We ran r2SCAN+D3(BJ) on the orthorhombic NbCaO₃(001) surface (film thickness 8.2 Å) and found that its density of states within about 0.2 eV of the Fermi level is 0.355 states/eV per atom.